LiHo3Ge2O8F2 [C2/c]; DFT-r2SCAN; effective mass of electrons: 0.51 m0
AuYLa2 [Imm2, no. 44]; DFT-r2SCAN; real part of the dielectric constant at a wavelength of 633 nm: -5.9; absorptive part ε2 of the complex permittivity for 633 nm light: 20
AlSrRbF6 [Imma, no. 74]; DFT-r2SCAN; dNN(Al–F): 1.78 Å; dNN(Sr–F): 2.35 Å; dNN(Rb–F): 2.77 Å
Bi2SmO4Br [P4/mmm, no. 123]; DFT-r2SCAN; effective mass of electrons: 0.28 m0